Calculated properties

1. OH-terminated a-WO3 (4.1 OH/nm²) as a model for tungsten native oxide, reaction Hf(NEtMe)4 → Hf(NEtMe)3* + NEtMe* (Hf(NEtMe)4 = tetrakis(ethylmethylamido)hafnium), 1.46 nm² cell: r2SCAN+rVV10 (remark: this method missed its lab check on barriers; from a constrained structure, not a true saddle; one patch of a glass that a learned potential made) E_a from the adsorbed state 0.32 eV, energy of the transition state with respect to the separated reactants -1.59 eV
2. thin-film Al0.67Sc0.33N(0001) capacitor (wurtzite phase, SrO-terminated SrIrO3(001) electrodes, short-circuited), 8 cation planes thick, ordered alloy with zigzag chains of the rarer cation, cubic perovskite SrIrO3 strained to fit the film, single domain, polarity named as it started, planes counted from the interface that the polarization points away from: r2SCAN+rVV10 (remark: not checked against measurements; the electrode is strained by up to 5.1%; the film didn't stay uniform, so its phase and any polarization are only the starting ones; an electrode reconstructed; an interface reacted) out-of-plane component of the cation–anion relative polar displacement for cation layer 1 0.18 Å, out-of-plane component of the cation–anion relative polar displacement for cation layer 2 0.39 Å, out-of-plane component of the cation–anion relative polar displacement for cation layer 3 0.40 Å, out-of-plane component of the cation–anion relative polar displacement for cation layer 4 0.39 Å, out-of-plane component of the cation–anion relative polar displacement for cation layer 5 0.38 Å, out-of-plane component of the cation–anion relative polar displacement for cation layer 6 0.39 Å
3. diamond-cubic Ge [Fd-3m], vacancy of Ge next to a vacancy of Ge, at the measured lattice, charge -1, spin 1/2, about Cs symmetry, nucleus: Ge with 3 Ge at 2.47 to 2.49 Å, 4.39 Å from the atom with the most spin: r2SCAN on HSE06 geometries (remark: this charge is never the stable one; may be spin-contaminated) ∫(ρ↑ − ρ↓) dV over the atom's Voronoi cell -0.047 electrons
4. rutile TiO2 [P42/mnm], Bi on Ti's site: HSE06 nearest-neighbour Bi–O distance, charge state +1 2.06 Å, Bi displacement from the ideal lattice site, charge state +1 0.00 Å, nearest-neighbour Bi–O distance, charge state -1 2.20 Å, Bi displacement from the ideal lattice site, charge state -1 0.01 Å
5. BH2OCH(CH2N(CH3)2)(CH3)/Cu(111): rev-vdW-DF2 (remark: this method missed its lab check) binding energy to the surface (negative if bound) -0.58 eV, formation energy referenced to gas-phase BH3, H2O, CH4, NH3 and H2 2.03 eV
6. MgF2(110), reaction MgH* + F* → Mg vacancy + MgHF(g) at a top Mg atom (originally bonded to 5 F), 1.58 nm² cell: ωB97M-V//r2SCAN+rVV10 (remark: not checked against measurements; a state may be metastable) energy cost of releasing the etch product from the surface into the gas phase 5.04 eV
7. ruthenium(2-1-10) slab [P63/mmc, #194], unreconstructed, terrace ending in a close pair of planes, vicinal to (10-10), lowest-energy edge termination in PBEsol, whose least coordinated atom is Ru with 7 neighbours: LDA on rescaled PBEsol geometries (remark: not checked against measurements) vacuum work function 4.76 eV; vs experimental value: Ru (hcp, P63/mmc): work function 4.52 eV (photoelectric)
8. 4H-silicon carbide, C self-interstitial (C_i), 4H polytype, charge -1, Cs symmetry, local vibrational mode: the highest of 4, mainly a stretch of C-C: r2SCAN harmonic wavenumber ν̃ 1312 cm-1, ω_harm (¹²C → ¹³C at the defect's C) 1291 cm-1, harmonic wavenumber for ¹²C → ¹³C substitution at a site 1.43 Å from the C atom of the defect 1285 cm-1
9. a-InGaZnO4 obtained at a quenching rate of 3 K ps⁻¹, Ga atom (with a share of the trapped electrons; neighbours O at 1.86, 1.90 and 1.97 Å; nearest metal In at 2.72 Å; 3.58 Å from the defect) at interstitial H (charge -1; as a hydroxyl; nearest metals Ga at 2.6 Å, Ga at 2.6 Å, Zn at 3.1 Å, Zn at 3.1 Å and Zn at 3.2 Å): HSE06 ΔSCF on r2SCAN geometries (remark: not checked against measurements; a learned potential made the glass; metals trap two of the electrons, and in HSE06 such forms are almost never as stable as charge +1; includes a lasting rearrangement of the glass; without the cell's charged background, about 0.2 eV higher per unit of positive charge) gallium 2p core-level binding energy minus its mean value in the film without defects -0.22 eV
10. h-boron nitride [P63/mmc, #194], Na atom occupying a B lattice site (Na_B), with the pure elements as reservoirs: HSE06 (remark: not checked against measurements) defect formation energy E^f for a mid-gap Fermi level 8.23 eV, defect charge state q (E_F at midgap) -1 e, formation energy E_f of the defect with charge +1 for a Fermi level at the top of the valence band 7.90 eV, formation energy E_f of the defect with charge 0 for a Fermi level at the top of the valence band 8.33 eV, formation energy E_f of the defect with charge -1 for a Fermi level at the top of the valence band 10.99 eV, formation energy E_f of the defect with charge -2 for a Fermi level at the top of the valence band 14.42 eV
11. W (110), bare, octylphosphonic acid adsorbed, 1.48 nm² cell: optB88-vdW//r2SCAN+rVV10 (remark: not checked against measurements; crowded by its periodic images) molecular E_ads, negative for exothermic adsorption -2.31 eV
12. the gas-phase reaction TaEtF4 → TaHF4 + C2H4: PBE0-D3(BJ) absolute value of the TS imaginary frequency 342 cm-1, breaking C-H bond length in the transition state 1.719 Å, breaking Ta-C bond length in the transition state 2.439 Å, Ta···H separation in the TS structure for the nascent bond 1.806 Å